DFT results

La2CrO6 in #15, (001) face, 8.0 Å thick film; r²SCAN+rVV10; surface energy 0.88 J/m²
RhAl2 in #189, (10-10) face, 18.4 Å thick film; DFT (LDA) (remark: doubtful: it includes the strain energy of another functional's geometry); surface energy 1.94 J/m²
AgInS2 in #33, (100) face, 7.0 Å thick film; hybrid DFT (HSE06); surface energy 0.38 J/m²
CuHg2InSe4 in #8, (010) face, 10.5 Å thick film; PBEsol+D3 (remark: doubtful: it includes the strain energy of another functional's geometry); surface energy 0.51 J/m²
CoNiCu2 in R-3m, (11-20) surface, 4.9 Å film; EAM (force field); surface energy 1.92 J/m²
RbAgI2 in #119, (100) face, 9.0 Å thick film; DFT (LDA) (remark: doubtful: it includes the strain energy of another functional's geometry); surface energy 0.22 J/m²
TiCu2Al4 in #160, (11-20) face, 5.6 Å thick film; r²SCAN+rVV10; surface energy 1.45 J/m²
Co3Pd in P63/mmc, (10-10) surface, 8.9 Å film; MACE-MPA-0 (machine-learned potential); surface energy 1.78 J/m²
CoGa2Al6 in #189, (10-10) face, 11.8 Å thick film; DFT (r2SCAN); surface energy 0.97 J/m²
Ti3WRu4 in R-3m, (11-20) surface, 10.8 Å film; DFT-PBEsol; surface energy 2.49 J/m²
YCuSi in #194, (11-20) face, 4.1 Å thick film; DFT (LDA) (remark: doubtful: it includes the strain energy of another functional's geometry); surface energy 1.70 J/m²
TiCuSn4 in #124, (101) face, 6.3 Å thick film; DFT-PBEsol; surface energy 0.79 J/m²
RbBrF6 in #166, (11-20) face, 3.9 Å thick film; SevenNet-l3i5 (machine-learned potential); surface energy 0.08 J/m²
Ir8Rh2Co in #12, (100) face, 13.2 Å thick film; DFT (r2SCAN); surface energy 2.97 J/m²
HfZrCS in R3m, (11-20) surface, 10.1 Å film; mBEEF (remark: doubtful: it includes the strain energy of another functional's geometry); surface energy 2.20 J/m²
Ta2V2C3 in #12, (001) face, 10.0 Å thick film; hybrid DFT (HSE06) (remark: doubtful: it includes the strain energy of another functional's geometry); surface energy 2.41 J/m²
Pb3Sn2Se4Te in R3m, (11-20) surface, 4.3 Å film; hybrid DFT (HSE06); surface energy 0.14 J/m²
Cs3K2AgSb2 in #166, (10-10) face, 8.9 Å thick film; optPBE-vdW (remark: doubtful: it includes the strain energy of another functional's geometry); surface energy 0.41 J/m²
TiNbMo in #156, (11-20) face, 4.5 Å thick film; DFT (r2SCAN); surface energy 2.36 J/m²
ZnGaSnSb3 in Imm2, (100) surface, 8.8 Å film; rev-vdW-DF2 (remark: doubtful: it includes the strain energy of another functional's geometry); surface energy 0.57 J/m²
TaNbN in #11, (001) face, 10.8 Å thick film; DFT (LDA) (remark: doubtful: it includes the strain energy of another functional's geometry); surface energy 3.30 J/m²
RbAgF2 in #166, (10-10) face, 4.7 Å thick film; PET-OMat-S (machine-learned potential); surface energy 0.28 J/m²
ScHfN2 in #166, (11-20) face, 4.8 Å thick film; DFT-PBEsol; surface energy 3.28 J/m²
Zr2Co2Al in #71, (010) face, 13.0 Å thick film; EAM (force field); surface energy 1.55 J/m²